DFT results

Within PBEsol on r²SCAN geometries, copper on an aluminum site at an antiphase domain boundary lying on (110) in rhodium aluminide in Pm-3m, cubic (with a shift of 1/2[1-11], after sliding sideways from the ideal structure) (remark: not checked against measurements) is found to have a segregation energy at the site closest to the fault plane (negative = bound) of 0.557 eV and an E_seg at the most stable site near the fault, negative for binding of 0.278 eV. B substituting for one Co atom at a depth of 0.9 Å in Co/Si-terminated CoSi(100) (B relaxes off the site) was studied in BEEF-vdW on rescaled rev-vdW-DF2 geometries (remark: the same calculation in rev-vdW-DF2 missed its lab check on pure metals), where its impurity segregation energy, E(this site) − E(same site type 4.3 Å deep) equals -0.98 eV. He interstitial at the (111) coherent twin boundary in carbon in Fd-3m, cubic (charge 0) was studied in HSE06 on r²SCAN geometries (remark: not checked against measurements), where its E_seg at the most favorable fault site, negative for attraction to the fault equals -1.436 eV. Within rev-vdW-DF2, one W atom filling a monovacancy 2.3 Å beneath the Pt(111) surface (remark: this method missed its lab check on pure metals; reference state: run without spin, though it may be magnetic) is found to have an impurity segregation energy, E(this site) − E(same site type 4.6 Å deep) of -0.17 eV.